Calculated properties

ZrBr2Cl2 (No. 13)
functional: HSE06
computed VBM–CBM gap: 4.06 eV

HfBe (No. 63)
functional: r2SCAN
average atomic basin volume of hafnium from Bader analysis: 17.4 Å^3
average atomic basin volume of beryllium from Bader analysis: 11.0 Å^3

CaLaBiTe (No. 160)
functional: r2SCAN+rVV10
ΔHf: -1.55 eV per atom

CrFe14Ir (No. 65)
functional: r2SCAN
principal EFG component Vzz at the Cr site: -0.71 ×10²¹ V/m²
chromium electric field gradient (EFG) asymmetry parameter: 0.57
magnitude of the Cr quadrupole coupling constant: 2.56 MHz
highest ν_NQR(Cr): 1.35 MHz

ScIrIn5 (No. 123)
functional: r2SCAN
D(EF): 0.32 per eV per atom

NdNiSn (Pnma)
functional: r2SCAN
ε″ (interband, 0.5 eV): 36
ε″ (interband, 0.75 eV): 23
ε″ (interband, 1 eV): 24
ε″ (interband, 1.25 eV): 21
ε″ (interband, 1.5 eV): 17
ε″ (interband, 2 eV): 14

Tl2Sr(SeO4)2 (No. 166)
functional: r2SCAN
bandgap pressure coefficient αP: -115 meV/GPa
computed band gap volume deformation potential: 4.19 eV
computed direct-gap volume deformation potential aV: 3.54 eV
inverse volume compressibility: 36.5 GPa

CuCrSe2 (R3m)
functional: r2SCAN
effective hole mass parallel to the ab plane: 0.95 m_0
hole eff. mass (c direction): 0.74 m_0